DFT results

clean silver (111) surface, ordered monolayer of the alkyne C20H38 (R-C≡CH → RCC* + ½ H2, R = octadecyl) | BEEF-vdW on rev-vdW-DF2 geometries (remark: not checked against measurements; a small difference, which magnifies errors) | reaction energy per added molecule (on going from 3.97 to 4.63 per nm², negative if favourable) -1.0 eV | reaction energy per added molecule (on going from 4.63 to 5.56 per nm², negative if favourable) -0.8 eV